First-principles data

DFT-r2SCAN run on LuIr2 (Fd-3m) finished: majority-minus-minority spin polarisation of the current = 0.00 %, smallest principal plasma frequency = 2.71 eV, maximum directional plasma frequency ω_p,max = 2.71 eV, resistivity–MFP product = 21.9 10⁻¹⁶ Ω m², minimum ρλ over the transport axes = 21.9 10⁻¹⁶ Ω m², (ρλ)_max (worst axis) = 21.9 10⁻¹⁶ Ω m²
DFT-r2SCAN run on zirconium nickel germanide (Zr2NiGe2) (C2/m), (20-1) face, spin polarisation off finished: work function Φ = 3.3 eV
DFT-r2SCAN run on LaBi3S6 (P21/m) finished: formation energy = -1.0 eV per atom
r²SCAN+rVV10 run on Sr2Bi2S5 (Pnma), (013) surface finished: surface energy per unit area = 0.5 J m-2
r²SCANh run on indium gallium aluminum phosphide (In24GaAl7P32) (P-43m) finished: formation energy = -0.5 eV per atom
DFT-r2SCAN run on Ca-Cu-Bi compound CaCuBi (P63/mmc), (10-13) face finished: surface energy per unit area = 0.7 J m-2
r²SCAN+U run on zinc manganese iron oxide (ZnMnFe4O8) (F-43m) finished: theoretical min. direct gap = 1.33 eV
HSEsol run on CoTe7Se8O32 (P1) (remark: the magnetic order is undecided) finished: magnetization M = 0.1 μB/atom